Simulation summary

Within PBE0-D3(BJ)/SMD//B3LYP-D4, the aqueous-phase oxidation of SiF₂-Si at its Si-Si bond (edge site, H-passivated Si10 cluster, (100) model) by peracetic acid with HF (stepwise oxidation by 1 molar preassociated etchant with 3 added explicit waters) (remark: this method missed its lab check) is found to have a Gibbs free energy of the reactant complex relative to the separated reactants at 25 °C of 30.1 kJ/mol, a Gibbs energy of activation for TS1 measured from the separated reactants (Si-O formation and H transfer, 25 °C) of 44.6 kJ/mol, a Gibbs free energy of the intermediate (adduct) relative to the separated reactants at 25 °C of 40.9 kJ/mol, a ΔG‡ of TS2 measured from the separated reactants at 25 °C (Si–O formation with Si–Si and O–O scission and 2 H transfers) of 49.1 kJ/mol and a Gibbs free energy of the product complex relative to the separated reactants at 25 °C of -482.0 kJ/mol.
Within ωB97M-V/SMD//B3LYP-D4, Hf–O bond cleavage in Hf(OH)₃-OHf(OH)₃ (a cluster model of HfO₂) by H₃PO₄ in aqueous solution (explicit solvation by 3 further H2O, 1 mol dm⁻³ etchant, mechanism in which the metal first coordinates the new ligand) (remark: this method missed its lab check; includes the metal's uptake of water; the metal may hold too few waters; forms with a further bridge, which can be much lower, were left out) is found to have a Gibbs free energy of the reactant complex relative to the separated reactants at 25 °C of -109.7 kJ/mol, a Gibbs energy of activation Δ‡G for TS1 measured from the isolated reactants (formation of the Hf-O bond, 25 °C) of -94.5 kJ/mol, a Gibbs free energy of the intermediate (bond intact, new non-water ligand on the metal) relative to the separated reactants at 25 °C of -153.8 kJ/mol, a ΔG(isolated reactants → transition state 2) for cleavage of the Hf–O bond at 25 °C of -109.6 kJ/mol and a Gibbs free energy of the product complex relative to the separated reactants at 25 °C of -111.9 kJ/mol.
the OH⁻ + N(CH₃)₄⁺ cleavage of GeH₃-H at its Ge-H bond in water (microsolvated by 3 additional H2O, c(preassociated etchant) = 1 mol/L, associative path) was studied in LC-ωPBE-D3(BJ)/SMD//B3LYP-D4 (remark: this method missed its lab check), where its Gibbs free energy of the reactant complex relative to the separated reactants at 25 °C equals 18.7 kJ/mol, its ΔG(INT1, adduct) at 25 °C relative to separated reactants equals 104.3 kJ/mol, its G_rel of intermediate 2 after bond scission and attachment of a new group to the center (25 °C, reference: separated reactants) equals 102.8 kJ/mol and its Gibbs free energy of the product complex relative to the separated reactants at 25 °C equals 15.4 kJ/mol.
the H₃PO₄-assisted hydrolysis of the Si–Si bond in the silicon cluster model SiH₂F-SiH₃ in aqueous solution (3 added explicit waters, c(etchant) = 1 mol/L, along the associative path) was studied in PBE0-D3(BJ)/SMD//B3LYP-D4 (remark: this method missed its lab check), where its Gibbs free energy of the reactant complex relative to the separated reactants at 25 °C equals 25.6 kJ/mol, its Gibbs energy of activation for TS1 measured from the separated reactants (Si-O formation and H transfer, 25 °C) equals 91.2 kJ/mol, its ΔG(INT1, adduct) at 25 °C relative to separated reactants equals 60.8 kJ/mol, its G_rel of intermediate 2 after bond scission and attachment of a new group to the center (25 °C, reference: separated reactants) equals 88.2 kJ/mol and its Gibbs free energy of the product complex relative to the separated reactants at 25 °C equals -69.3 kJ/mol.